First-principles data

SrLaNi₄ (#216); r2SCAN+rVV10; ΔHf: -0.10 eV/atom